Simulation summary

Crystal & System & Method & Shortest Al–O bond [Å] & Maximum Al–O bond length [Å] \\
\hline
hydroxylated α-Al2O3(1-102), with 4.1 terminal OH and 4.1 bridging OH per nm² & surface Al atom (bonded to 6 O; 3.1 Å below the surface's top heavy atom; one of 10 alike) & r²SCAN+rVV10 & 1.88 & 1.97 \\